crystal	space group	case	functional	result
WMo(010) surface	Cmmm, orthorhombic	4.4 Å thick layer	DFT-PBEsol	WF 4.55 eV
Hf<sub>3</sub>Mo<sub>2</sub>WC<sub>3</sub>N<sub>3</sub>	P31m, trigonal	-	MACE-MPA-0 (machine-learned potential)	mean atomic volume 11.3 Å3/atom